Computed values

According to B2GP-PLYP-D3(BJ)//ωB97X-D3(BJ), dissociative electron attachment to gas-phase Y(SH)2 forming SH⁻ and Y(SH) (remark: not checked against measurements) has a thermodynamic threshold energy at 0 K of 1.46 eV.

At the PBE0-D3(BJ)//ωB97X-D3(BJ) level, electron-impact dissociative attachment of AlF(NH2)2 gas forming Al(NH2)2 and F⁻ (remark: not checked against measurements) shows a thermodynamic threshold energy at 0 K of 3.39 eV.

According to PBE0-D3(BJ)//ωB97X-D3(BJ), the gas-phase dissociative electron attachment e⁻ + SiF3(OSiMe3) → SiF3⁻ + OSiMe3 (remark: not checked against measurements) has a thermodynamic threshold energy at 0 K of 3.72 eV.

At the r²SCAN-D4//ωB97X-D3(BJ) level, the gas-phase dissociative electron attachment e⁻ + SnCp2 → SnCp + Cp⁻ (remark: not checked against measurements) shows a thermodynamic threshold energy at 0 K of 0.93 eV.

At the r²SCAN-D4//ωB97X-D3(BJ) level, the gas-phase dissociative ionization e⁻ + InMe2Cl → InMeCl + CH3⁺ + 2 e⁻ (remark: not checked against measurements) shows a thermodynamic threshold energy at 0 K of 12.53 eV.

According to ωB97M-V//ωB97X-D3(BJ), the gas-phase dissociative ionization e⁻ + P2H4 → PH2PH + H⁺ + 2 e⁻ (parent molecule: diphosphane) (remark: not checked against measurements) has a thermodynamic threshold energy at 0 K of 16.80 eV.

According to r²SCAN-D4//ωB97X-D3(BJ), the gas-phase ion-pair dissociation e⁻ + GeFCl2 → GeCl2⁺ + F⁻ + e⁻ (remark: not checked against measurements) has a thermodynamic threshold energy at 0 K of 10.05 eV.

According to ωB97M-V//ωB97X-D3(BJ), the gas-phase dissociative ionization e⁻ + InCl2(NEt2) → InCl(NEt2) + Cl⁺ + 2 e⁻ (remark: not checked against measurements) has a thermodynamic threshold energy at 0 K of 16.70 eV.

According to r²SCAN-D4//ωB97X-D3(BJ), dissociative attachment of a free electron to an isolated LiI molecule producing Li and I⁻ (remark: not checked against measurements) has a thermodynamic threshold energy at 0 K of 0.47 eV.

According to CCSD(T)//ωB97X-D3(BJ), the gas-phase DEA reaction BiCl3 + e⁻ → BiCl2⁻ + Cl (remark: not checked against measurements) has a thermodynamic threshold energy at 0 K of 0.63 eV.

According to CCSD(T)//ωB97X-D3(BJ), the gas-phase dissociative ionization e⁻ + ScH3 → ScH2 + H⁺ + 2 e⁻ (remark: not checked against measurements) has a thermodynamic threshold energy at 0 K of 16.71 eV.

According to B2GP-PLYP-D3(BJ)//ωB97X-D3(BJ), the gas-phase dissociative ionization e⁻ + PtMe(cod) → Pt(cod) + CH3⁺ + 2 e⁻ (cod: 1,5-cyclooctadiene) (remark: not checked against measurements) has a thermodynamic threshold energy at 0 K of 12.40 eV.

According to r²SCAN-D4//ωB97X-D3(BJ), the gas-phase dissociative electron attachment e⁻ + AlH2(OMe) → AlH2⁻ + OCH3 (remark: not checked against measurements) has a thermodynamic threshold energy at 0 K of 3.71 eV.

According to CCSD(T)//ωB97X-D3(BJ), the gas-phase electron-impact dissociative ionization e + AlF3(CO) → AlF3⁺ + CO + 2e (remark: not checked against measurements) has a thermodynamic threshold energy at 0 K of 15.15 eV.

At the ωB97M-V//ωB97X-D3(BJ) level, the Ta(NH2)⁺ + Cl + 2e⁻ channel in electron ionization of gaseous TaCl(NH2) (remark: not checked against measurements; a ground state's spin is unsure; spin-contaminated) shows a thermodynamic threshold energy at 0 K of 12.02 eV.

At the ωB97M-V//ωB97X-D3(BJ) level, the RuOBr⁺ + O + 2e⁻ channel in electron ionization of gaseous RuO2Br (remark: not checked against measurements; unsure, as CCSD(T) disagrees; a ground state's spin is unsure) shows a thermodynamic threshold energy at 0 K of 13.61 eV.